clean Al(111), ordered monolayer of C6H6O (R-OH → RO* + ½ H2, R = phenyl), grafting density 3.63 molecules/nm², 1 per simulation cell
functional: r²SCAN+rVV10 on rev-vdW-DF2 geometries
remark: not checked against measurements
work function of the uncoated surface: 4.17 eV